Computed values

formula; system; functional; remark; result
unsupported 8-cation-layer (111) slab cleaved from ferroelectric o-HfO2 (Pca21); polar along c, added OH⁻/H⁺ ion pairs at 1 per 45 Å² cell, anion on the positive face and cation on the negative; r²SCAN+rVV10; not checked against measurements; "cation interlayer relaxation Δd_1,2 vs. bulk (counted from the P+ surface) 0.4 %; cation interlayer relaxation Δd_2,3 vs. bulk (counted from the P+ surface) -0.2 %; cation interlayer relaxation Δd_3,4 vs. bulk (counted from the P+ surface) 0.0 %; cation interlayer relaxation Δd_4,5 vs. bulk (counted from the P+ surface) 0.0 %; cation interlayer relaxation Δd_5,6 vs. bulk (counted from the P+ surface) 0.0 %; cation interlayer relaxation Δd_6,7 vs. bulk (counted from the P+ surface) 0.2 %"
unsupported 8-cation-layer (110) slab cleaved from ferroelectric o-ZrO2 (Pca21); c as the polar axis, uptake of 2 H2O per surface in a 37 Å² cell; r²SCAN+rVV10; not checked against measurements; "(d_1,2 − d_bulk)/d_bulk for cation planes numbered from the surface (mean over both sides of the slab) 0.1 %; (d_2,3 − d_bulk)/d_bulk for cation planes numbered from the surface (mean over both sides of the slab) -0.6 %; (d_3,4 − d_bulk)/d_bulk for cation planes numbered from the surface (mean over both sides of the slab) 1.0 %; (d_4,5 − d_bulk)/d_bulk for cation planes numbered from the surface (mean over both sides of the slab) -0.5 %"
free-standing (100) slab of tetragonal (P42/nmc) Hf0.5Zr0.5O2 with 8 cation layers; 1 O replaced (2 F for each) per 37 Å² surface cell per side, layer-by-layer Hf/Zr ordering, indices of the 3.6 × 3.6 × 5.2 Å bulk cell; r²SCAN+rVV10; "not checked against measurements; it may have no barrier to the lower form; only metastable"; "(d_1,2 − d_bulk)/d_bulk for cation planes numbered from the surface (mean over both sides of the slab) -17.4 %; (d_2,3 − d_bulk)/d_bulk for cation planes numbered from the surface (mean over both sides of the slab) 12.6 %; (d_3,4 − d_bulk)/d_bulk for cation planes numbered from the surface (mean over both sides of the slab) -6.8 %; (d_4,5 − d_bulk)/d_bulk for cation planes numbered from the surface (mean over both sides of the slab) 6.2 %"